Calculated properties

## K2ScTlI6 (space group R3)
DFT-PBEsol results
remark: without LO-TO splitting
ω_max(Γ): 191 1/cm

## B4N2PAs (space group R3m, no. 160)
DFT-PBEsol results
remark: without LO-TO splitting
ω_max(Γ): 1061 1/cm